Crystal; Space group; Case; Theory; Remark; Result; lab value
Cu3S2; P4mm, tetragonal; -; r²SCAN; -; energy of formation -0.18 eV/atom; -
tantalum(IV) carbide (TaC); P3m1, trigonal; -; GGA-PBEsol; -; energy of formation -0.04 eV/atom; TaC (Fm-3m): formation enthalpy -146.5 kJ/mol (298 K)
Y2Si3O9; P63/mcm, hexagonal; -; MACE-MPA-0 (machine-learned potential); -; "shear modulus (Hill average) 41.52 GPa; Young's modulus (Hill average) 112.0 GPa; Poisson's ratio (Hill average) 0.349; longitudinal speed of sound in a polycrystal 7.120 km/s; transverse speed of sound in a polycrystal 3.433 km/s; elastic Debye temperature 480.5 K"; -
PtCoSi; F-43m, cubic; -; DFT-LDA; -; "density of states within about 0.2 eV of the Fermi level 0.527 states/eV per atom; mean Fermi velocity 5.446 10⁵ m/s"; -
Cd2NiH4; Cmmm; -; r²SCAN; -; density of states within about 0.4 eV of the Fermi level 0.098 states/eV per atom; -
rock-salt cadmium monosulfide; -; -; PBE+D3; -; bulk modulus 81 GPa; CdS (greenockite, P63mc): bulk modulus 60.7 GPa (single crystal, 298 K, adiabatic, constant electric field)
Zr6CN3; R3, rhombohedral; +2.25% uniaxial strain along [0001]; GGA-PBE; -; volume 14.9 Å³/atom; -
PSeS; C2/m, monoclinic; -; PBE+D3(BJ); doubtful; mean electron mass 0.32 m_e; -
Ge2Si; P3m1, trigonal; +1.5% uniaxial strain along [11-20], other dimensions held; GFN1-xTB (tight binding); -; "energy relative to the unstrained cell 2.048 meV/atom; uniaxial stress, positive in tension 1.836 GPa"; -
MgZnO2; Cm, monoclinic; +1% biaxial strain in the (100) plane; HSE06+D3(BJ)-ATM; -; calculated band gap 3.73 eV; Mg0.5Zn0.5O (alloy): band gap 4.5 eV (film, metastable solid solution)
Sr3Zr2SnO9; P4/mmm, tetragonal; at 3 GPa; SCAN; -; volume 13.7 Å³/atom; -
ScTaC2; R-3m, rhombohedral; -; PET-OMAD-S (machine-learned potential); -; lowest optical phonon at the zone centre (negative if imaginary) 192.9 cm⁻¹; -
Mg2HgZnO4; P4mm, tetragonal; -; GGA-PBEsol; -; energy of formation -1.67 eV/atom; -
InGaSbAs3; P3m1, trigonal; -; r²SCAN+D3(BJ); -; density of states within about 0.2 eV of the Fermi level 0.152 states/eV per atom; -
CuBS2; I-42d, tetragonal; -; GGA-PBE; -; volume 14.4 Å³/atom; -
Ca2ZrHfO6; P4/mmm, tetragonal; -; GGA-PBEsol; doubtful; hole mass (harmonic mean over directions) 1.272 m_e; -